Calculated properties

## orthorhombic Nb5Ru6Au (space group Immm, #71)
DFT (r2SCAN) results
reflectance (λ = 450 nm): 60 %
reflectance (λ = 550 nm): 61 %
reflectance (λ = 633 nm): 60 %
reflectance (λ = 650 nm): 59 %

## tetragonal BaAuIn2Si (space group I4mm, #107)
DFT (r2SCAN) results
reflectance (λ = 450 nm): 57 %
reflectance (λ = 550 nm): 59 %
reflectance (λ = 633 nm): 55 %
reflectance (λ = 650 nm): 54 %

## CaRh3Zn2 (space group P6/mmm)
DFT (r2SCAN) results
reflectance (λ = 450 nm): 60 %
reflectance (λ = 550 nm): 68 %
reflectance (λ = 633 nm): 70 %
reflectance (λ = 650 nm): 70 %

## triclinic CuNiSe2 (space group P-1, #2)
DFT (r2SCAN) results
reflectance (λ = 450 nm): 39 %
reflectance (λ = 550 nm): 47 %
reflectance (λ = 633 nm): 50 %
reflectance (λ = 650 nm): 52 %

## tetragonal CsIr2As2 (space group I4/mmm, #139)
DFT (r2SCAN) results
reflectance (λ = 450 nm): 39 %
reflectance (λ = 550 nm): 38 %
reflectance (λ = 633 nm): 32 %
reflectance (λ = 650 nm): 32 %

## Ca8Pt2Sn (space group C2/m)
DFT (r2SCAN) results
reflectance (λ = 450 nm): 44 %
reflectance (λ = 550 nm): 53 %
reflectance (λ = 633 nm): 54 %
reflectance (λ = 650 nm): 54 %

## LaY2Al (space group P4/mmm)
DFT (r2SCAN) results
reflectance (λ = 450 nm): 61 %
reflectance (λ = 550 nm): 54 %
reflectance (λ = 633 nm): 55 %
reflectance (λ = 650 nm): 56 %

## rhombohedral YAu3Al7 (space group R-3c, #167)
DFT (r2SCAN) results
reflectance (λ = 450 nm): 58 %
reflectance (λ = 550 nm): 58 %
reflectance (λ = 633 nm): 59 %
reflectance (λ = 650 nm): 58 %

## tetragonal EuNiAl4Si2 (space group P4/mmm, #123)
DFT (r2SCAN) results
reflectance (λ = 450 nm): 53 %
reflectance (λ = 550 nm): 52 %
reflectance (λ = 633 nm): 51 %
reflectance (λ = 650 nm): 51 %

## PtSb2 (space group Pnnm)
DFT (r2SCAN) results
reflectance (λ = 450 nm): 60 %
reflectance (λ = 550 nm): 56 %
reflectance (λ = 633 nm): 54 %
reflectance (λ = 650 nm): 53 %

## PdSnP (space group P21/c)
DFT (r2SCAN) results
reflectance (λ = 450 nm): 54 %
reflectance (λ = 550 nm): 55 %
reflectance (λ = 633 nm): 54 %
reflectance (λ = 650 nm): 53 %

## hexagonal ordered YAuGe0.5Si0.5 (space group P-6m2, #187)
DFT (r2SCAN) results
reflectance (λ = 450 nm): 39 %
reflectance (λ = 550 nm): 49 %
reflectance (λ = 633 nm): 54 %
reflectance (λ = 650 nm): 55 %

## orthorhombic Pd5Al2 (space group Ibam, #72)
DFT (r2SCAN) results
reflectance (λ = 450 nm): 53 %
reflectance (λ = 550 nm): 55 %
reflectance (λ = 633 nm): 57 %
reflectance (λ = 650 nm): 58 %

## hexagonal LaMg6In4 (space group P-6m2, #187)
DFT (r2SCAN) results
reflectance (λ = 450 nm): 70 %
reflectance (λ = 550 nm): 66 %
reflectance (λ = 633 nm): 66 %
reflectance (λ = 650 nm): 67 %

## cubic YAg6O8Cl (space group Fm-3m, #225)
DFT (r2SCAN) results
reflectance (λ = 450 nm): 27 %
reflectance (λ = 550 nm): 31 %
reflectance (λ = 633 nm): 24 %
reflectance (λ = 650 nm): 26 %

## hexagonal Mg4IrPdIn2 (space group P-6m2, #187)
DFT (r2SCAN) results
reflectance (λ = 450 nm): 48 %
reflectance (λ = 550 nm): 53 %
reflectance (λ = 633 nm): 62 %
reflectance (λ = 650 nm): 61 %

## tetragonal SmCo2B2 (space group I4/mmm, #139)
DFT (r2SCAN) results
reflectance (λ = 450 nm): 41 %
reflectance (λ = 550 nm): 49 %
reflectance (λ = 633 nm): 52 %
reflectance (λ = 650 nm): 53 %

## orthorhombic CaMgRh (space group Imma, #74)
DFT (r2SCAN) results
reflectance (λ = 450 nm): 50 %
reflectance (λ = 550 nm): 52 %
reflectance (λ = 633 nm): 54 %
reflectance (λ = 650 nm): 54 %

## tetragonal CaLa4Al5 (space group P4/mmm, #123)
DFT (r2SCAN) results
reflectance (λ = 450 nm): 67 %
reflectance (λ = 550 nm): 60 %
reflectance (λ = 633 nm): 60 %
reflectance (λ = 650 nm): 60 %

## tetragonal Rh3AuGa2 (space group P4/mmm, #123)
DFT (r2SCAN) results
reflectance (λ = 450 nm): 53 %
reflectance (λ = 550 nm): 57 %
reflectance (λ = 633 nm): 53 %
reflectance (λ = 650 nm): 54 %

## cubic Sc4Ir7Ga6 (space group Im-3m, #229)
DFT (r2SCAN) results
reflectance (λ = 450 nm): 60 %
reflectance (λ = 550 nm): 48 %
reflectance (λ = 633 nm): 40 %
reflectance (λ = 650 nm): 39 %

## monoclinic Pt8AuB5 (space group C2/m, #12)
DFT (r2SCAN) results
reflectance (λ = 450 nm): 49 %
reflectance (λ = 550 nm): 50 %
reflectance (λ = 633 nm): 52 %
reflectance (λ = 650 nm): 52 %

## BaCa3Pt (space group Pmn21)
r2SCAN+rVV10 results
reflectance (λ = 450 nm): 51 %
reflectance (λ = 550 nm): 60 %
reflectance (λ = 633 nm): 64 %
reflectance (λ = 650 nm): 65 %

## Mg5WIr6 (space group Immm)
DFT (r2SCAN) results
reflectance (λ = 450 nm): 53 %
reflectance (λ = 550 nm): 54 %
reflectance (λ = 633 nm): 53 %
reflectance (λ = 650 nm): 53 %

## tetragonal Ca2Zn3Ga4Sn (space group P-4m2, #115)
DFT (r2SCAN) results
reflectance (λ = 450 nm): 63 %
reflectance (λ = 550 nm): 58 %
reflectance (λ = 633 nm): 56 %
reflectance (λ = 650 nm): 56 %

## La2Pd3ZnSb4 (space group P-4m2)
DFT (r2SCAN) results
reflectance (λ = 450 nm): 51 %
reflectance (λ = 550 nm): 50 %
reflectance (λ = 633 nm): 50 %
reflectance (λ = 650 nm): 50 %

## trigonal Ni2PdSb6 (space group P-31m, #162)
DFT (r2SCAN) results
reflectance (λ = 450 nm): 67 %
reflectance (λ = 550 nm): 68 %
reflectance (λ = 633 nm): 65 %
reflectance (λ = 650 nm): 64 %

## orthorhombic NbPtB (space group Cmcm, #63)
DFT (r2SCAN) results
reflectance (λ = 450 nm): 54 %
reflectance (λ = 550 nm): 57 %
reflectance (λ = 633 nm): 55 %
reflectance (λ = 650 nm): 56 %

## tetragonal Sr2Pt4Ga3Sn (space group P-4m2, #115)
DFT (r2SCAN) results
reflectance (λ = 450 nm): 55 %
reflectance (λ = 550 nm): 64 %
reflectance (λ = 633 nm): 65 %
reflectance (λ = 650 nm): 64 %

## tetragonal BaIr2Ga2 (space group I4/mmm, #139)
DFT (r2SCAN) results
reflectance (λ = 450 nm): 47 %
reflectance (λ = 550 nm): 52 %
reflectance (λ = 633 nm): 48 %
reflectance (λ = 650 nm): 48 %

## hexagonal ScPtSi (space group P-6m2, #187)
DFT (r2SCAN) results
reflectance (λ = 450 nm): 52 %
reflectance (λ = 550 nm): 49 %
reflectance (λ = 633 nm): 49 %
reflectance (λ = 650 nm): 49 %

## monoclinic BaAgN (space group C2/m, #12)
r2SCAN+rVV10 results
reflectance (λ = 450 nm): 43 %
reflectance (λ = 550 nm): 47 %
reflectance (λ = 633 nm): 41 %
reflectance (λ = 650 nm): 40 %